Computed values

WC run on Ti2TaNbAl12 (Pmmm), neutral Al vacancy (site 6 of 6), 32-atom cell finished: density of electronic states g(E) within roughly 0.4 eV on either side of the Fermi level = 0.458 states/eV per atom
GGA-PBEsol run on Mo3Fe3Ge2 (Pmmm) finished: density of electronic states g(E) within roughly 0.4 eV on either side of the Fermi level = 0.910 states/eV per atom, spin polarization P close to the Fermi level = -24.74 %, largest single-site spin moment (m_max) = 2.282 Bohr magnetons
r²SCAN run on TaN (P63/mmc), C substituting for N, 1 in 18 finished: density of electronic states g(E) within roughly 0.4 eV on either side of the Fermi level = 0.187 states/eV per atom
LAK run on Pt3Li2 (C2/m) (remark: doubtful) finished: density of electronic states g(E) within roughly 0.4 eV on either side of the Fermi level = 0.376 states/eV per atom
LDA run on zirconium ditelluride (P-3m1), I-for-Te substitution (I(Te)), doped with 5.56% iodine and biaxially strained by +1% in the (0001) plane finished: density of electronic states g(E) within roughly 0.4 eV on either side of the Fermi level = 0.355 states/eV per atom
LDA run on ZrCuSiAs (P4/nmm) finished: density of electronic states g(E) within roughly 0.4 eV on either side of the Fermi level = 0.195 states/eV per atom
GGA-PBE run on Ba2ZrNbO6 (Fm-3m), Sb-for-Nb substitution (Sb(Nb)), on 1 of 4 sublattice sites finished: density of electronic states g(E) within roughly 0.4 eV on either side of the Fermi level = 0.145 states/eV per atom
PBE+D3(BJ) run on ordered Ta0.75Nb0.25S2 (C2/m), P-for-S substitution (P(S)) (site 3 of 4), 6.25% P substitution finished: density of electronic states g(E) within roughly 0.4 eV on either side of the Fermi level = 0.443 states/eV per atom
rSCAN run on HfZrN2 (P-6m2), C substituting for N (next to 6 Hf), 16.7% C finished: density of electronic states g(E) within roughly 0.4 eV on either side of the Fermi level = 0.248 states/eV per atom
LDA run on Sn2Si3C2Ge3 (Cm), Ga substituting for Sn (3-fold site), 1 in 6 finished: density of electronic states g(E) within roughly 0.4 eV on either side of the Fermi level = 0.169 states/eV per atom
GGA-PBE run on CoNi5Cu2 (Pm) finished: density of electronic states g(E) within roughly 0.4 eV on either side of the Fermi level = 1.195 states/eV per atom, spin polarization P close to the Fermi level = -59.21 %, largest single-site spin moment (m_max) = 1.649 Bohr magnetons
r²SCAN run on Hf2Ta2NbC5 (Cm), neutral C monovacancy (V(C)) (next to 3 Hf and 3 Nb), 30 atoms/cell finished: density of electronic states g(E) within roughly 0.4 eV on either side of the Fermi level = 0.230 states/eV per atom
WC run on TiBiFe2O6 (R3), Pb-for-Fe substitution (Pb(Fe)) (6-fold site), on 1 of 8 sublattice sites (remark: not the ground state) finished: density of electronic states g(E) within roughly 0.4 eV on either side of the Fermi level = 0.343 states/eV per atom, spin polarization P close to the Fermi level = -82.68 %, cell spin magnetic moment = 32 Bohr magnetons, largest single-site spin moment (m_max) = 3.791 Bohr magnetons
rev-vdW-DF2 run on TiPt3Si4 (Pm), neutral Si monovacancy (V(Si)) (site 3 of 4), 32 atoms/cell finished: density of electronic states g(E) within roughly 0.4 eV on either side of the Fermi level = 0.519 states/eV per atom
PBE+rVV10L run on Zr3Co2Ni2Si5 (Pmm2), Ru-for-Co substitution (Ru(Co)) (next to 6 Si and 2 Zr), on 1 of 4 sublattice sites (remark: doubtful: the average over energy may be far from the value at the Fermi level itself, and can even change the other way) finished: density of electronic states g(E) within roughly 0.4 eV on either side of the Fermi level = 0.384 states/eV per atom
r²SCAN run on NbMoS4 (P-3m1) (remark: doubtful) finished: density of electronic states g(E) within roughly 0.4 eV on either side of the Fermi level = 0.338 states/eV per atom
r²SCAN run on Heusler NbRu2Al, neutral Ru-on-Al antisite defect (Ru(Al)), 32 atoms/cell finished: density of electronic states g(E) within roughly 0.4 eV on either side of the Fermi level = 0.292 states/eV per atom
vdW-DF-cx run on TiIrO4 (P-421m), neutral O vacancy (next to 1 Ir and 2 Ti), 24-atom cell finished: density of electronic states g(E) within roughly 0.4 eV on either side of the Fermi level = 0.352 states/eV per atom
GFN1-xTB (tight binding) run on ordered NbS1.25Se0.75 (P3m1), Cl-for-S substitution (Cl(S)) (site 4 of 5), 20% Cl substitution (remark: doubtful: the average over energy may be far from the value at the Fermi level itself, and can even change the other way) finished: density of electronic states g(E) within roughly 0.4 eV on either side of the Fermi level = 0.915 states/eV per atom
r²SCAN run on RuCoNiGe6 (P3m1) finished: density of electronic states g(E) within roughly 0.4 eV on either side of the Fermi level = 0.434 states/eV per atom
GGA-PBE run on Ti3CN2 (P-3m1), P-for-N substitution (P(N)), 12.5% P substitution finished: density of electronic states g(E) within roughly 0.4 eV on either side of the Fermi level = 0.385 states/eV per atom
revTPSS run on Cr2AlB2 (Cmmm) finished: density of electronic states g(E) within roughly 0.4 eV on either side of the Fermi level = 0.510 states/eV per atom
LDA run on TiMoS2Se2 (P-6m2), neutral Se monovacancy (V(Se)), 24 atoms/cell (remark: doubtful) finished: density of electronic states g(E) within roughly 0.4 eV on either side of the Fermi level = 0.424 states/eV per atom
GGA-PBEsol run on AuGaAl (I-4m2), Si-for-Ga substitution (Si(Ga)), +4.5% (001) epitaxial strain, dopant fraction 1/8 finished: density of electronic states g(E) within roughly 0.4 eV on either side of the Fermi level = 0.293 states/eV per atom